DFT results

Bi2BrLaO4 (P4/mmm); HSE06; calculated band-gap energy 2.04 eV